r2SCAN+rVV10 run on rhombohedral CuKCs4Sb2 (space group R-3m) finished: average volume per atom = 42.3 Å³/atom
r²SCAN run on cubic Co3Si (space group Fm-3m) finished: average volume per atom = 10.6 Å³/atom